First-principles data

| compound | space group | theory | formation energy [eV atom⁻¹] |
|---|---|---|---|
| TbTa4Fe10Al5 | #139 | DFT-r2SCAN | -0.2 |